First-principles data

* Pd10Pb2BiSb (No. 139): DFT (LDA) (remark: doubtful: it includes the strain energy of another functional's geometry) energy of mixing from Pd5PbSb and Pd5PbBi in the P4/mmm structure 6.491 meV/atom